Computed values

Crystal & Symmetry & System & Method & Remark & Result \\
\hline
single Al adatom on clean Si(100)-p(2×2) with buckled dimers & - & - & r2SCAN+rVV10 & - & distance to the closest Si atom at the transition state for the easiest surface hop 2.48 Å; saddle-point height over the outermost atom of the clean surface, lowest-energy hopping path 1.87 Å; net Bader charge at the saddle point of the lowest-energy hopping path 0.94 e; magnitude of the adatom's Hirshfeld spin moment at the transition state of the lowest-barrier hop 0.40 μ_B \\
the gas-phase reaction ReCp(CO)2(py) → ReCp(CO)(py) + CO & - & py: pyridine & a collision-limit estimate on CCSD(T)//PBE0-D3(BJ) & not checked against measurements; a ground state's spin is unsure & maximum possible log10 k∞ at 200 °C, k∞ in s⁻¹ -10.6; maximum possible log10 k∞ at 300 °C, k∞ in s⁻¹ -5.6; maximum possible log10 k∞ at 400 °C, k∞ in s⁻¹ -2.0 \\
GaAs & #216 & interstitial zinc at the 30° Shockley partial with an arsenic core, Burgers vector 1/6⟨112⟩, line along ⟨110⟩, glide plane (111), core structure: glide set, with its core atoms paired along the line, one defect per 16.0 Å of line & r2SCAN & this method missed its lab check in Si & dislocation binding energy for a Fermi level 0.1 eV above the valence band maximum, positive if attractive 1.41 eV; dislocation binding energy for a Fermi level 0.65 eV above the valence band maximum, positive if attractive 2.31 eV \\
Si-C bond breaking in the SiF3-CH2SiH3 model cluster for SiC or SiCO (etch species: HF2⁻, solvent: water) & - & 3 added explicit waters, c(etchant) = 1 mol/L, along the associative path & ωB97M-V/SMD//B3LYP-D4 & this method missed its lab check & electronic energy of the post-reactive complex measured from the reactants at infinite separation -152.7 kJ/mol \\
loss of GeH3 from GeH2(GeH3) to give GeH2 in the gas phase & - & - & ωB97M-V//ωB97X-D3(BJ) & not checked against measurements & bond dissociation energy at 0 K 1.80 eV \\
t-HfO2 & - & interstitial W & HSE06 & this charge state isn't settled & r_min(W–O), charge state q = +6 1.86 Å; r_min(W–O), charge state q = +4 2.07 Å; r_min(W–O), charge state q = +2 2.12 Å \\
aqueous In(OH)2(H2O)-OIn(OH)2(H2O) + H2O2 reaction (In–O cleaved, etchant O–O bond preserved, In2O3 cluster model) & - & 1 M etchant, 3 more waters treated explicitly, bond from the metal to the incoming group forms first & ωB97M-V/SMD//B3LYP-D4 & this method missed its lab check; the change with temperature is unreliable; the metal has fewer neighbors than in many solids, so may react far more easily than its film; the metal may hold too few waters; ωB97M-V's barriers on metals are below measured ones; forms with a further bridge, which can be much lower, were left out & effective activation Gibbs energy at 80 °C (maximum rise above the lowest preceding minimum, reactants included) 44.3 kJ/mol; log10 k (Eyring, per bond, k in s⁻¹, 80 °C, 1 M etchant) 6.3 \\
amorphous In-Ga-Zn oxide (In:Ga:Zn = 2:2:1) & - & O atom (bonded to 1 In and 2 Ga; 2.11 Å from the defect) at interstitial H (charge -1; as a hydroxyl; nearest metals Zn at 2.5 Å, Ga at 2.5 Å, In at 2.7 Å, Ga at 2.8 Å and Ga at 2.8 Å) & HSE06 on r2SCAN geometries & such values missed their lab check; a learned potential made the glass; metals trap two of the electrons, and in HSE06 such forms are almost never as stable as charge +1 & NQCC C_Q for ¹⁷O 4.45 MHz \\
2H-stacked MoSe2 (P63/mmc) in which niobium substitutes for 2% of the molybdenum atoms (impurity density 3.2×10²⁰ cm⁻³) & - & bulk layered compound, periodic impurities in the neutral charge state, lattice vectors from r2SCAN+rVV10 before doping, SOC off & LAK on r2SCAN+rVV10 geometries & not checked against measurements & energy of the conduction valley at 0.25 of the way from K to H relative to the band edge (undoped host) 0.172 eV; change on doping in the energy of the conduction valley at 0.25 of the way from K to H relative to the band edge 0.005 eV; depth of the valence valley at K below the valence band edge (undoped host) 0.315 eV; change on doping in the depth of the valence valley at K below the valence band edge -0.030 eV \\
the aqueous cleavage of the Si-O bond of Si(CH3)3-OSi(OH)3 (a cluster model of a silylated oxide or low-k film) by HF2⁻ & - & 3 further explicit waters, etchant at 1 mol/L, associative path & r2SCAN-D4/SMD//B3LYP-D4 & this method missed its lab check & effective activation Gibbs energy at 25 °C (maximum rise above the lowest preceding minimum, reactants included) 79.8 kJ/mol; log10 k (Eyring, per bond, k in s⁻¹, 25 °C, 1 M etchant) -1.2 \\
the reaction BH2OC(CH3)(CHC(CH3)(O))* → BHOC(CH3)(CHC(CH3)(O))* + H* on Ru(10-11) & - & - & optB88-vdW//rev-vdW-DF2 & not checked against measurements & ΔEr (each adsorbed species calculated separately) -0.23 eV \\
the gas-phase dissociation HC3N⁺ → NCCC⁺ + H & - & parent molecule: cyanoacetylene & ωB97M-V//ωB97X-D3(BJ) & not checked against measurements & dissociation energy at 0 K 6.11 eV \\